Computed values

Within DD-PBE0, hydrogen interstitial (H_i) in a-In-W-Zn-O with In:W:Zn = 3:1:2 (sample average, E_F set to the CBM, μ = ½E(H2)) (remark: a learned potential made the glass; not checked against measurements; single trapped electrons weren't searched, and may be lower in hybrids) is found to have a formation energy at the most stable site (charge +1) of -0.33 eV and a formation energy at the most stable site (charge -1, counting only the hydride at -1) of -0.31 eV.
interstitial H in amorphous In-Ti oxide (In:Ti = 5:1) (155-atom sample no. 2, Fermi level at the conduction band minimum, against ½H2) was studied in HISS (remark: a learned potential made the glass; not checked against measurements), where its formation energy at the most stable site (charge +1) equals -1.10 eV, its formation energy at the most stable site (charge -1, counting only the hydride at -1) equals 0.25 eV and its formation energy at the most stable site (charge -1, as a hydroxyl beside two trapped electrons) equals -0.80 eV.
Within HSE06 (relaxed in HSE06), interstitial H in amorphous In-Al-Zn oxide (In:Al:Zn = 3:1:2) (154-atom sample no. 2, Fermi level at the conduction band minimum, against ½H2) (remark: a learned potential made the glass; not checked against measurements; includes a lasting rearrangement of the glass) is found to have a formation energy at the most stable site (charge -1, as a hydroxyl beside two trapped electrons) of -0.26 eV.
interstitial H in amorphous In-Hf oxide (In:Hf = 5:1) (155-atom sample no. 4, Fermi level at the conduction band minimum, against ½H2) was studied in DD-PBE0 (remark: a learned potential made the glass; not checked against measurements), where its formation energy at the most stable site (charge +1) equals -0.89 eV and its formation energy at the most stable site (charge -1, counting only the hydride at -1) equals 0.47 eV.